First-principles data

Compound	Symmetry	Case	Functional	Remark	Result
SnCuO$_{2}$	No. 99	2D form, 2-layer stack	PBE+D3	doubtful	density of electronic states g(E) within roughly 0.2 eV on either side of the Fermi level 0.279 states/eV per atom
KNO3	R3m	(11-20) surface, 5.5 Å film	PBE0@PBE	-	IP 8.0 eV